Computed values

| crystal | space group | case | functional | remark | result |
|---|---|---|---|---|---|
| Al(Me-amd)I2 adsorbed on Al/Ni-terminated NiAl(110) | - | Me-amd: N,N'-dimethylacetamidinate | rev-vdW-DF2 | some starts fell apart, so it may be short-lived | minimum adsorbate–surface Al–Ni distance 2.34 angstrom; d_min(Al_ads-Al_surf) 2.82 angstrom; minimum adsorbate–surface N–Al distance 2.02 angstrom; minimum adsorbate–surface I–Al distance 3.10 angstrom; longest C–N bond in the adsorbed species 1.48 angstrom; intra-adsorbate C–C bond length 1.50 angstrom |
| alpha-GeTe | R3m | interstitial Co | r2SCAN+rVV10 with HSE06 band edges | a lower state may be missing; this method missed its lab check on levels | ZPL energy for electron capture by the 0 charge state 0.37 eV; Franck–Condon shift for electron capture at charge 0 0.20 eV; ⟨ħω⟩ (e⁻ capture, initial q = 0) 16 meV; lower limit on the Huang–Rhys factor for electron capture by a center of charge 0 12.2; classical activation energy for non-radiative electron capture by a centre of charge 0 0.04 eV |
| an isolated pair of neutral Ar atoms | - | lowest electronic state found | scalar-relativistic r2SCAN | - | E_HOMO at R = 2.8 Å -9.75 eV; E_HOMO at R = 3 Å -10.05 eV; E_HOMO at R = 3.25 Å -10.29 eV |
| gas-phase reaction Al(NMe2)3 + H2S → Al(NMe2)2(SH) + HNMe2 | - | - | r2SCAN-D4//PBE0-D3(BJ) | not checked against measurements; the reactants first form a complex; the barrier from the reactants' complex may be much higher | enthalpy of activation at 298 K (one step, relative to separated reactants) -25.0 kJ mol⁻¹ |
| Zn-doped tetragonal (P42/nmc) Hf0.5Zr0.5O2 with Zn on 3.12% of cation sites and compensating vacancies on 1.56% of O sites | - | clamped to the polar phase's (111) plane at 0% biaxial strain, in its own lowest orientation, one quasi-random Zr16Hf15ZnO63 cell | r2SCAN+rVV10 | - | density (ρ) 8.102 g/cc; effective infrared-active mode frequency 185 cm⁻¹ |
| TS2 for Sc–O cleavage in ScF2(H2O)-OSc(OH)2(H2O) (Sc2O3 cluster model) by F⁻ in water | - | 3 further explicit waters, etchant at 1 mol/L, a path on which the metal first binds the new group; at this point: Sc-O breaks | ωB97M-V/SMD//B3LYP-D4 | - | Wiberg bond index of the Sc–O bond to the leaving group 0.06; IAO net charge q(Sc) of the central atom 1.45 e; IAO charge on the leaving O -0.94 e |
| gas-phase dissociative ionization e⁻ + GeH(OMe)3 → Ge(OMe)3⁺ + H + 2 e⁻ | - | - | ωB97M-V//ωB97X-D3(BJ) | not checked against measurements | thermodynamic threshold energy at 0 K 10.54 eV |
| Ga-Zn-O in the amorphous phase (Ga:Zn at. ratio 1:5) | - | Zn atom (bonded to 3 O and 1 H; to 4 O without the defect; 1.84 Å from the defect) at an O vacancy holding one H (charge -1; as H on metal; the missing O was bonded to 4 Zn; nearest metals Zn at 1.8 Å, Zn at 1.8 Å, Zn at 2.2 Å, Zn at 2.7 Å and Zn at 3.3 Å) | HSE06 on r2SCAN geometries | such values missed their lab check; a learned potential made the glass; metals trap two of the electrons, and in HSE06 such forms are almost never as stable as charge +1 | ⁶⁷Zn C_Q 16.6 MHz |
| TiO2 in the rutile structure with Hf occupying 1 of the Ti sites in 8 formula units | - | (110) film clamped to the lattice of RuO2, space group P1, the ideal rutile cell's axes a ≤ b | DFT (LDA) | not checked against measurements; functionals disagree on how polar it is; for one orientation of the dopants; the cell is polar, so this may be a frozen ferroelectric's response; undoped rutile TiO2 comes out much too soft; includes local shifts around the defects | polarization estimated from nominal ionic charges 2.3 μC/cm² |
| CuAu-I ordered InGaAs2 | - | V(As)–V(In), In and Ga in alternate (001) planes (the real alloy is mostly random), charge 0 | DFT (r2SCAN) | such values missed their lab check, which had only other elements; one k-point can split like atoms by about 0.3 eV | initial-state shift in In 3d core-electron binding energy (ΔCEBE) from its perfect-crystal value, for a single atom 3.6 Å from the defect center 0.74 eV; initial-state Ga 2p core-level binding-energy shift relative to the perfect crystal, averaged over 2 atoms 3.7 Å from the defect center 0.55 eV; initial-state shift in Ga 2p core-electron binding energy (ΔCEBE) from its perfect-crystal value, for a single atom 4.2 Å from the defect center -0.18 eV; initial-state In 3d core-level binding-energy shift relative to the perfect crystal, averaged over 2 atoms 4.2 Å from the defect center -0.15 eV; initial-state shift in In 3d core-electron binding energy (ΔCEBE) from its perfect-crystal value, for a single atom 5.0 Å from the defect center -0.18 eV; initial-state Ga 2p core-level binding-energy shift relative to the perfect crystal, averaged over 2 atoms 5.2 Å from the defect center -0.30 eV |
| amorphous multicomponent oxide with In, Ga and Zn cations in a mole ratio of 2:3:1 | - | In atom (bonded to 6 O; 3.57 Å from the defect) at an O vacancy holding one H (charge +1; as H on metal; the missing O was bonded to 1 In and 2 Ga; nearest metals Ga at 2.0 Å, In at 2.0 Å, Ga at 2.4 Å, Ga at 3.5 Å and Zn at 3.5 Å) | DFT (r2SCAN) | such values missed their lab check, which had only other elements; a learned potential made the glass; the sign means little, as η is near 1 | ¹¹⁵In NQCC (C_Q) -113 MHz; electric field gradient asymmetry parameter 0.92 |
| NH2OH binding to [Sc(H2O)7]³⁺ in water (giving [Sc(NH2OH)(H2O)6]³⁺ + H2O) | - | ligand, in any protonation state: hydroxylamine | ωB97M-V/C-PCM//B3LYP-D4 with no outer waters | the same calculation in ωB97M-V/SMD missed its lab check | decadic logarithm of the complexation constant at 25 °C 6.7 |
| Pt_3 on clean W-terminated WC(0001) | - | lowest form found, unreacted with the surface | r2SCAN+rVV10 | this method missed its lab check | energy per atom to break the cluster up completely into isolated adatoms on the surface 0.08 eV; adatom detachment energy (one atom, final state an isolated adatom) 0.21 eV; E_form per atom (vs. bulk metal) -0.68 eV; Eb/n relative to isolated gas-phase atoms (positive = bound) 6.79 eV |
| isolated slab with 2 metal-atom layers built from bulk Fm-3m HfO2 in the (100) orientation | - | bare, held to its symmetry | one-shot HSE06 on r2SCAN+rVV10 orbitals and geometries | not checked against measurements; keeps its phase only while its symmetry is held; the k-mesh can miss a band edge | electron affinity from the bulk CBM, averaged over both surfaces 3.93 eV |
| solution equilibrium H2CO3 ⇄ HCO3⁻ + H⁺ (solvent: water) | - | ligand, in any protonation state: carbonate | ωB97M-V/SMD//B3LYP-D4 with 12 explicit outer waters plus a DLPNO-CCSD(T) correction found without them | the method's mean absolute error on like measurements is 1.0 log units | acid dissociation constant (pKa) at 25 °C 4.5 |
| dissociative attachment process e + ScFCl2 → Cl⁻ + ScFCl in the gas phase | - | - | B2GP-PLYP-D3(BJ)//ωB97X-D3(BJ) | not checked against measurements | thermodynamic threshold energy at 0 K 1.73 eV |
| Hf(NMe2)4/Mo(110) | - | coverage 0.89 per nm², intact | RPA@PBEsol//r2SCAN+rVV10 | not checked against measurements | E_ads (negative for stable adsorption) -3.07 eV |
| fcc Cu(111) / Hf-terminated CuAl2-type Hf2Si(110) junction | - | listed from the bottom up, matched at 13:3 surface cells, strained by up to 0.9%, each crystal's close-packed rows turned from the last one's by 11° | DFT (r2SCAN) | this method missed its lab check; an idealized interface; it has moments that may be an artifact | adhesion work of Hf2Si atop Cu 3.11 J/m² |
| unsupported 5-cation-layer (111) slab cleaved from ferroelectric o-Hf0.5Zr0.5O2 (Pca21) | - | polar axis c, Hf and Zr in alternate planes, with 2 H2O taken up on each face per 45 Å² cell | r2SCAN+rVV10 | not checked against measurements | average bond length in cation layer 1 from the positive polar surface 2.124 angstrom; average bond length in cation layer 2 from the positive polar surface 2.134 angstrom; average bond length in cation layer 3 from the positive polar surface 2.131 angstrom; average bond length in cation layer 4 from the positive polar surface 2.131 angstrom; average bond length in cation layer 5 from the positive polar surface 2.130 angstrom |
| gaseous WCl | - | - | PBE0-D3(BJ) | - | energy of the broken-symmetry quartet relative to the sextet 80.3 kJ/mol |
| In-Ga-O in the amorphous phase (In:Ga at. ratio 1:1) | - | In atom (with a share of the trapped electrons; neighbours O at 2.11 and 2.18 Å; nearest metal In at 2.83 Å; 1.76 Å from the defect) at an O vacancy holding one H (charge -1; as H on metal; the missing O was bonded to 2 In and 1 Ga; nearest metals In at 1.8 Å, In at 2.1 Å, Ga at 2.1 Å, In at 3.7 Å and Ga at 3.7 Å) | DFT (r2SCAN) | a learned potential made the glass; metals trap two of the electrons, and in HSE06 such forms are almost never as stable as charge +1 | additional s electron count in the atom's sphere compared with its defect-free value 0.32 |
| electron-impact ion-pair formation from gas-phase NbCl5(OH2) producing NbCl5⁻ and H2O⁺ | - | - | PBE0-D3(BJ)//ωB97X-D3(BJ) | not checked against measurements | thermodynamic threshold energy at 0 K 9.84 eV |
| (111) slab in vacuum with 5 cation layers cleaved from bulk cubic ZrO2 (space group P-43m) | - | at -6% biaxial strain, bare, held to its symmetry | r2SCAN+rVV10 | not checked against measurements; keeps its phase only while its symmetry is held | distance between cation planes 1 and 2, counting from the positively polarised side 3.184 angstrom; distance between cation planes 2 and 3, counting from the positively polarised side 3.269 angstrom; distance between cation planes 3 and 4, counting from the positively polarised side 3.262 angstrom; distance between cation planes 4 and 5, counting from the positively polarised side 3.259 angstrom |
| (Zn, Ti)-codoped w-AlN with Zn on 8.33% and Ti on 8.33% of cation sites | - | (0001) film at +2% biaxial strain, one quasi-random Al40Zn4Ti4N48 cell, single domain | r2SCAN+rVV10 | not checked against measurements | e33 piezoelectric coefficient 2.24 C/m2; e31 piezoelectric coefficient -0.46 C/m2; e15 piezoelectric coefficient -0.14 C/m2; thin-film piezoelectric stress constant e31,f (clamped) -1.39 C/m2 |
| Al(N(CH3)2)Br2* → Al(N(CH3)2)Br* + Br* on the Al-terminated γ-TiAl(110) surface | - | - | harmonic transition-state theory on rev-vdW-DF2 | this method missed its lab check on barriers | 200 °C forward rate constant, log10(k/s⁻¹) 11.0; 300 °C forward rate constant, log10(k/s⁻¹) 11.3; 400 °C forward rate constant, log10(k/s⁻¹) 11.5; log10 of the site-normalized backward rate constant in s⁻¹ at unit coverages, 300 °C 11.6; common logarithm of the reaction probability per molecule striking the surface from the gas at 300 °C 0.0 |
| bare NiSi(010), in the setting Pnma, whose b is the shortest axis | - | surface Ni atom (bonded to 5 Si, and to Ta of the adsorbate; level with the adsorbate-free surface's top heavy atom) beside intact adsorbed TaCl5, coverage 0.89 per nm² | PBEsol ΔSCF on r2SCAN+rVV10 geometries | its lab check passed, but had no case like this; the thin slab distorts; the surface is metastable, as it has a lower form; its calibration, in a metal, may not carry over; at best metastable, as a reacted form is lower | EB(Ni 2p3/2) (EF = 0, calibrated to one experimental line) 853.52 eV |
| otherwise H-covered Ge(001)-2×1 | - | reaction BH3(g) → BH2* + H* (dissociative adsorption) at the two atoms of one dimer (bare Ge and bare Ge), 2.56 nm² cell | r2SCAN+rVV10 | not checked against measurements; other bonds change too | reaction energy with the separated reactants as the zero of energy, to the product -1.76 eV |
| gaseous YCl3(OH2) | - | - | PBE0-D3(BJ) | - | shortest Y-Cl distance, centre to ligand 2.446 angstrom; r_max(Y–Cl), central atom to ligand 2.461 angstrom; Y-O bond distance, center to ligand 2.341 angstrom; IAO net atomic charge on the central yttrium atom 1.24 e; net atomic charge of the central yttrium atom by Bader partitioning 2.16 e |
| Ti2CN | I41/amd, #141 | H at a vacancy trap on the N sublattice, H next to 6 Ti, including the vacancy's formation, H taken from H2 gas, removed N referred to the pure element | PBEsol on rescaled r2SCAN geometries | not checked against measurements | heat of solution without zero-point correction 2.11 eV; ZPE-corrected solution energy (ZPE from r2SCAN) 2.13 eV |
| copper | Fm-3m, #225 | Zr substituting for Cu at the (111) coherent twin boundary | RPBE on r2SCAN geometries | not checked against measurements | E_seg at the site nearest the fault plane, negative for binding 0.005 eV; segregation energy at the lowest-energy site near the fault (negative = bound) -0.017 eV |
| the gas-phase dissociation NFCl2 → NFCl + Cl | - | - | ωB97M-V//ωB97X-D3(BJ) | not checked against measurements | bond cleavage energy at 0 K 1.52 eV |
| O interstitial in amorphous In-Zn-O (In:Zn = 1:1) | - | at a site where it rests at charge 0 as a peroxide ion, with O bonded to Zn at 2.08 Å, In at 2.18 Å, and O bonded to Zn at 1.96 Å, In at 2.19 Å, Zn at 2.36 Å | HSE06 (relaxed in HSE06) | a learned potential made the glass; not checked against measurements, and a related check on crystals missed; one site in one model | trap depth Ec − Et (0/-) 0.31 eV; trap depth Ec − Et (-/2-) 1.08 eV; trap level Et − Ev (0/2-) 1.47 eV; trap level Et − Ev (0/-) 1.86 eV; trap level Et − Ev (-/2-) 1.09 eV |